InGaZnO4 (amorphous, low density, 5.24 g/cm³), O atom (bonded to 1 In, 1 Ga and 1 Zn at 1.80 to 2.09 Å), pristine structure from quench run 6 by r2SCAN (remark: such values missed their lab check; a learned potential made the glass; the sign means little, as η is near 1) → quadrupole coupling C_Q of ¹⁷O 4.62 MHz, field-gradient asymmetry η 0.94